Simulation summary

Ba2Mn2OSe2F2 (space group I4/mmm), at 300 K / DFT (r2SCAN) / median free path (heat carriers): 8.5 nm / median speed (heat carriers): 2.0 km/s / median lifetime (heat carriers): 4.5 ps
MgZn2TeO6 (space group C2/c), at 300 K / DFT (r2SCAN) / median free path (heat carriers): 120 nm / median speed (heat carriers): 3.3 km/s / median lifetime (heat carriers): 31 ps
B2InMnO6 (space group P-1), at T = 300 K / r2SCAN+U / median free path (heat carriers): 45 nm / median speed (heat carriers): 3.5 km/s / median lifetime (heat carriers): 11 ps
LiEuP4O12 (space group C2/c), at 300 K / DFT (r2SCAN) / median free path (heat carriers): 27 nm / median speed (heat carriers): 2.8 km/s / median lifetime (heat carriers): 8.5 ps